GGA-PBEsol gives diffusion of the pair of substitutional Fe and a vacancy on Ti sites along the Σ3 (112)[1-10] symmetric tilt grain boundary in rock-salt TiN (remark: not checked against measurements) an E$_m$ along [1-10] of 2.75 eV, an E$_m$ along [11-1] of 4.38 eV, a lowest-direction migration energy relative to bulk of -0.41 eV and a migration barrier in the easiest direction minus the bulk's, plus the segregation energy of -2.30 eV.